Formula, System, Method, Remark, Result
"Ge(100)-(2×1), with one I on each dimer atom", "etch step (*Ge)2(*GeI)GeI + HI(g) → (*Ge)2GeI2 + *GeHI (HI breaking the Ge-Ge dimer bond), 1.28 nm² cell", HSE06-D3(BJ)//r2SCAN+rVV10 with a ωB97M-V cluster correction, not checked against measurements, adsorption energy before reaction (negative if bound) -0.24 eV; reaction energy (from the separated reactants to the product) 0.88 eV
amorphous SiO2 surface with 1.4 free OH/nm², "etch step (*O)3Si(OH) + HF(g) → (*O)2SiF(OH) + *OH (HF breaking the Si-O back bond, with a neighbouring group of the surface as the proton's relay), at the Si that starts bonded to O at 1.62, O at 1.64, O at 1.64 and O at 1.66 Å, whose 1.64 Å bond breaks, 1.45 nm² cell", HSE06-D3(BJ)//r2SCAN+rVV10 with a ωB97M-V cluster correction, "not checked against measurements; one patch of a glass that a learned potential made; one site of one small amorphous model; the surface is metastable, as it has a lower form", adsorption energy before reaction (negative if bound) -0.57 eV
Si(100)-(2×1) with one Si–OH and one Si–H on every dimer (same-side OH ordering along the row), "reaction O-H* + ZrCp(NMe2)3 → O-Zr(C5H5)(NMe2)2* + HNMe2 (first ligand exchange), 1.18 nm² cell", RPBE//r2SCAN+rVV10, not checked against measurements, "adsorption energy before reaction (negative if bound) 0.33 eV; reaction energy (from the separated reactants to the separated products) -0.52 eV; reaction energy (from the separated reactants to the separated products, at the best site found) -0.88 eV; reaction energy (from the separated reactants to the adsorbed products, before desorption) 0.56 eV; desorption energy of the gaseous product -1.08 eV"